Simulation summary

With TASK on r²SCAN geometries, we obtain for ZnO (P63mc) with Ge on 2.08% of the Zn sites (8.8×10²⁰ cm⁻³) (periodic array of neutral dopants, at the undoped r2SCAN lattice, site symmetry 3m, no spin-orbit coupling) (remark: not checked against measurements) a doping-induced valence band edge shift (aligned at the host cores) of -0.022 eV, a remaining spectral weight at the top of the valence band of 90 %, a Ge character of the VBM of 0.0 %, an E_C(doped) − E_C(undoped) with the host cores aligned of -0.212 eV, a spectral weight P_Km(k) of the conduction band edge state of 96 % and a CBM weight on Ge of 3.3 %.